Simulation summary

Calculations on the product complex of the gas-phase ligand exchange Hf(CH3)I3 + Al(CH3)3 → Hf(CH3)2I2 + Al(CH3)2I (singlet) with ωB97X-D3(BJ) yield a hafnium–iodine distance for the bond that the reaction cleaves of 2.92 Å, a Mayer bond order (MBO) of the Hf–I bond cleaved during the reaction of 0.60, an aluminum–carbon distance for the bond that the reaction cleaves of 2.01 Å, a Mayer bond order (MBO) of the Al–C bond cleaved during the reaction of 0.82, a Hf-C internuclear distance for the bond formed in going from reactants to products of 2.62 Å and a Mayer bond order of the new Hf–C bond made by the reaction of 0.37.